formula  case  theory  remark  ΔP_a at E = 1 MV/cm (softer polarity) [μC/cm²]  stored energy density at 1 MV/cm along a (softer field polarity) [J/cm³]
CaTiO3-based perovskite alloy with 4 Na on the Ca sublattice and 4 Nb on the Ti sublattice per 8 formula units  single SQS cell clamped at its stress-free shape and volume, P1 space group, pseudocubic setting with a ≤ b ≤ c, one domain, T = 0 K  r²SCAN+rVV10 with PBEsol's Born charges and ε∞  this method missed its lab check; the perovskite cell's tilts and polarity may come from its cation order; seems to include a switch that may be irreversible; the cell is polar, so this may be a frozen ferroelectric's response; its force constants are noisier than usual; r2SCAN+rVV10 overestimates undoped CaTiO3's permittivity  20.80  9.18